First-principles data

[PBE+D3(BJ)] Al4Te2SeS (P3m1, no. 156), ε_biax = +3% in the (0001) plane: ε⊥ (normal to the (0001) plane) = -1.893 %
[LDA] Mg2SiGeO6 (R3, no. 146), ε_biax = +1% in the (0001) plane: calculated Eg (direct) = 4.777 eV
[PW91] HfTi5C3N3 (Pm, no. 6): electronic density of states near the Fermi level (within about 0.4 eV) = 0.324 states/eV per atom
[r2SCAN] 1T-HfS2, uniaxial strain ∥ [11-20]: +2%: calculated Eg (direct) = 1.716 eV